Mo(NtBu)2(NMe2)2 adsorbed on Si0.5Ge0.5(100)-(2×1), with one H on each dimer atom, non-dissociative adsorption, θ = 0.41 nm⁻² / ωB97M-V//r²SCAN+rVV10 (remark: not checked against measurements; one random arrangement of the alloy) / adsorption energy E_ads (negative = exothermic) -0.87 eV
Si(100)-(2×1), with one F on each dimer atom, etch step (*Si)2(*SiF)SiF + ClF(g) → (*Si)(*SiF)SiF2 + *SiCl (ClF breaking the Si-Si back bond), 1.18 nm² cell / transition-state theory on rev-vdW-DF2//r²SCAN+rVV10 (remark: r2SCAN+rVV10 missed its lab check on barriers; a lower path may exist) / log₁₀ of the barrier-crossing rate (s⁻¹ per free site) from the gas phase at 25 °C and 1 Torr 2.7 / log₁₀ of the barrier-crossing rate (s⁻¹ per free site) from the gas phase at 250 °C and 1 Torr 2.8 / log₁₀ of the barrier-crossing rate (s⁻¹ per free site) from the gas phase at 600 °C and 1 Torr 3.0 / base-10 logarithm of the first-order rate constant in s⁻¹ for reaction of the adsorbed reactant at 25 °C 8.9 / base-10 logarithm of the first-order rate constant in s⁻¹ for reaction of the adsorbed reactant at 250 °C 10.6 / base-10 logarithm of the first-order rate constant in s⁻¹ for reaction of the adsorbed reactant at 600 °C 11.5
reaction Ir(CH3C(O)CHC(CH2)O)(acac)* → Ir(acac)* + CH3C(O)CHC(CH2)O* on Al/Ir-terminated IrAl(110), acac: acetylacetonate / RPBE//rev-vdW-DF2 (remark: the barrier may be far too high, as the path may not begin at the reactant's lowest pose; DFT didn't follow the whole path) / activation energy from the adsorbed reactant 1.67 eV
Ga₂O₃ in the amorphous state, O atom (bonded to 3 Ga; 2.89 Å from the defect) (the lower in shift of 2 such) at an O vacancy (charge 0; the missing O was bonded to 4 Ga; nearest metals Ga at 1.4 Å, Ga at 2.0 Å, Ga at 2.1 Å, Ga at 2.2 Å and Ga at 3.4 Å) / r2SCAN (remark: not checked against measurements; a learned potential made the glass; with the core hole its sign may differ) / initial-state ΔBE(O 1s) vs. the O mean in the defect-free film -0.09 eV / initial-state O 1s core-level binding energy shift relative to the same atom in the defect-free structure -0.07 eV
Si₂N₂O in the amorphous state, reaction Si-N + HBr → Si-Br + H-N of one molecule with one Si-N bond, at one Si–N bond (1.72 Å) chosen for its low-lying transition state, where the attacked Si has 1 O and 3 N neighbors and the leaving N has 3 Si, at 87° and 122° to the bond / r²SCAN+rVV10 (remark: a learned potential made the glass; the attacked bond doesn't fully break) / ZPE correction to the reaction energy (from the gas-phase molecule and pristine glass) 0.16 eV
Rh₃Nb (space group P6₃/mmc), geometry optimized at the r²SCAN level / LAK / Sharvin conductance per unit area through the (0001) plane 0.813 ×10¹⁵ S/m² / Sharvin conductance per unit area through the (101̄0) plane 0.743 ×10¹⁵ S/m² / Sharvin conductance per unit area through the (112̄0) plane 0.739 ×10¹⁵ S/m² / Sharvin conductance per unit area through the (101̄1) plane 0.867 ×10¹⁵ S/m²
polar orthorhombic ZrO₂, W_Zr defect / DD-RSH-CAM (remark: a further charge may be stable) / highest stable charge state 2 e
OH-terminated α-Al₂O₃(0001) with a bridging-OH coverage of 15.3 per nm², reaction O-HfCl3* + H2O → O-HfCl2(OH)* + HCl (co-reactant's ligand exchange; following O-H* + HfCl4 → O-HfCl3* + HCl; the grafted Hf is bonded to one O and two OH of the surface), A = 1.37 nm² per surface cell / transition-state theory on RPBE//r²SCAN+rVV10 (remark: r2SCAN+rVV10 missed its lab check on barriers; the products lie above the transition state) / log₁₀ of the first-order rate constant for reaction from the adsorbed state, in s⁻¹, at 300 °C 9.1 / log₁₀ of the first-order rate constant for reaction from the adsorbed state, in s⁻¹, at 400 °C 9.8